Calculated properties

1. AuScSi [P$\bar{6}$m2], -1.5% equibiaxial strain in (0001), other strain components zero: PET-MAD-S 1.6 (machine-learned potential) energy difference ΔE with respect to the unstrained lattice 8.162 meV per atom, average in-plane stress (tensile positive) -5.122 GPa
2. MoW$_2$ [Fmmm], uniaxial [010] strain of +1.5%, laterally clamped: PET-MAD-S 1.6 (machine-learned potential) energy difference ΔE with respect to the unstrained lattice 4.183 meV per atom, uniaxial tensile stress (negative in compression) 5.575 GPa
3. RuCoSi2 [P21], -3% biaxial strain in the (001) plane: MACE-MPA-0 (machine-learned potential) energy difference ΔE with respect to the unstrained lattice 26.06 meV per atom, average in-plane stress (tensile positive) -12.01 GPa
4. Ti$_3$Lu$_4$O$_{12}$ [R$\bar{3}$], -1% equibiaxial strain in (0001): DFT (PBEsol) energy difference ΔE with respect to the unstrained lattice 2.977 meV per atom, average in-plane stress (tensile positive) -4.123 GPa
5. In2GaAlO6 [R3], +3% biaxial strain in the (0001) plane, other dimensions held: SevenNet-0 (machine-learned potential) energy difference ΔE with respect to the unstrained lattice 25.93 meV per atom, average in-plane stress (tensile positive) 11.59 GPa
6. Al$_4$P$_2$AsSb [Cm], +1.5% [010] uniaxial strain: PET-OMAD-S (machine-learned potential) energy difference ΔE with respect to the unstrained lattice 1.283 meV per atom, uniaxial tensile stress (negative in compression) 1.248 GPa
7. CoRu$_7$ [Amm2], -0.5% [001] uniaxial strain: GFN1-xTB (tight binding) energy difference ΔE with respect to the unstrained lattice 0.327 meV per atom, uniaxial tensile stress (negative in compression) -1.645 GPa
8. Ru$_6$LaLuSi$_4$ [P6/mmm], -1% equibiaxial strain in (0001): DFT (PBEsol) (remark: doubtful) energy difference ΔE with respect to the unstrained lattice 3.358 meV per atom
9. B1 yttrium mononitride, -0.8% [110] uniaxial strain: DFT (PBE) energy difference ΔE with respect to the unstrained lattice 0.975 meV per atom, uniaxial tensile stress (negative in compression) -2.406 GPa
10. Co2NiSi6 [I4/mmm], +1.6% biaxial strain in the (110) plane, other dimensions held: PET-OMAD-S (machine-learned potential) energy difference ΔE with respect to the unstrained lattice 7.844 meV per atom, average in-plane stress (tensile positive) 5.838 GPa
11. TiZrBa$_2$O$_6$ [P4/mmm], +1.2% equibiaxial strain in (001): DFT (PBEsol) energy difference ΔE with respect to the unstrained lattice 4.061 meV per atom, average in-plane stress (tensile positive) 4.060 GPa
12. ordered Ge$_{2.5}$Si$_{0.5}$N$_4$ [R$\bar{3}$m], +2% equibiaxial strain in (10$\bar{1}$0): MACE-MPA-0 (machine-learned potential) energy difference ΔE with respect to the unstrained lattice 11.44 meV per atom, average in-plane stress (tensile positive) 8.909 GPa
13. Ga$_3$InSe$_3$S [P3m1], uniaxial [1$\bar{1}$00] strain of +4.5%, laterally clamped: vdW-DF2 energy difference ΔE with respect to the unstrained lattice 10.71 meV per atom, uniaxial tensile stress (negative in compression) 2.513 GPa
14. AlGaO$_3$ [R3m], +2% equibiaxial strain in (0001): MACE-MPA-0 (machine-learned potential) energy difference ΔE with respect to the unstrained lattice 10.93 meV per atom, average in-plane stress (tensile positive) 8.430 GPa
15. Mg4SSeTe2 [P-42m], +1% biaxial strain in the (001) plane, other dimensions held: MACE-MPA-0 (machine-learned potential) energy difference ΔE with respect to the unstrained lattice 1.715 meV per atom, average in-plane stress (tensile positive) 0.910 GPa
16. ScGe$_2$SbTe$_5$ [P3m1], -2% equibiaxial strain in (0001): rev-vdW-DF2 energy difference ΔE with respect to the unstrained lattice 6.397 meV per atom, average in-plane stress (tensile positive) -1.764 GPa
17. HfLi$_8$O$_6$ [R$\bar{3}$], +0.8% equibiaxial strain in (0001): MACE-MPA-0 (machine-learned potential) energy difference ΔE with respect to the unstrained lattice 0.749 meV per atom, average in-plane stress (tensile positive) 1.629 GPa
18. thortveitite-type magnesium pyroarsenate [C2/m], -1.5% equibiaxial strain in (010): DFT (PBE) energy difference ΔE with respect to the unstrained lattice 2.825 meV per atom, average in-plane stress (tensile positive) -2.464 GPa
19. TaSiC$_2$ [P6$_3$mc], +1.5% [1$\bar{1}$00] uniaxial strain: MACE-MPA-0 (machine-learned potential) energy difference ΔE with respect to the unstrained lattice 1.620 meV per atom, uniaxial tensile stress (negative in compression) 2.753 GPa
20. wurtzite zinc(II) oxide [P6$_3$mc], -1.5% [11$\bar{2}$0] uniaxial strain: PET-OMat-S+D3(BJ) (machine-learned potential) energy difference ΔE with respect to the unstrained lattice 1.043 meV per atom, uniaxial tensile stress (negative in compression) -1.831 GPa
21. cadmium(II) iodide, 2D slab, biaxially strained in plane by +1%: SevenNet-0 (machine-learned potential) energy difference ΔE with respect to the unstrained lattice 0.961 meV per atom, mean in-plane 2D stress (positive = tensile) 0.278 N/m
22. Nb$_2$TaK$_3$O$_9$ [P4mm], +3% shear, axes [110] and [001]: PET-OMat-S (machine-learned potential) (remark: doubtful: the cells may differ in a second way, such as a distortion that only some of them made, so their differences needn't come from the stated change) energy difference ΔE with respect to the unstrained lattice 1.824 meV per atom
23. Ti$_4$CaSrBa$_2$O$_{12}$ [I4/mmm], -2% equibiaxial strain in (110): r2SCAN+rVV10 energy difference ΔE with respect to the unstrained lattice 11.91 meV per atom, average in-plane stress (tensile positive) -8.204 GPa
24. Au3InBi [P2/m], -3% biaxial strain in the (001) plane: DFT (PBEsol) (remark: doubtful) energy difference ΔE with respect to the unstrained lattice 6.766 meV per atom